Computed values

Crystal	Symmetry	Case	Method	Result
Na$_{4}$BiVO$_{6}$	C2/c	-	PBE+U	a-axis lattice constant 11.23 Å; b-axis lattice constant 9.864 Å; c-axis lattice parameter 5.585 Å; β (conventional cell) 98.80 °
WSTe	R3m	-	PBE+D3(BJ)	a-axis lattice constant 3.275 Å; c-axis lattice parameter 19.38 Å; crystal density 9.503 g/cm^3; mean nearest-neighbour (NN) spacing 2.528 Å
ordered Hf$_{0.5}$Zr$_{0.5}$Se$_{2}$	C2/m	-1% uniaxial strain parallel to [100]	PBE+D3(BJ)	a-axis lattice constant 13.58 Å; b-axis lattice constant 3.735 Å; c-axis lattice parameter 6.442 Å; crystal density 6.715 g/cm^3; mean nearest-neighbour (NN) spacing 2.668 Å; min. Se–1NN distance 2.664 Å
PdPtAsI	-	sheet	DFT-PBEsol	a-axis lattice constant 3.949 Å; mean nearest-neighbour (NN) spacing 2.537 Å; distance between the outermost atomic planes 3.555 Å; min. As–1NN distance 2.376 Å; longest As bond length in the first coordination shell 2.376 Å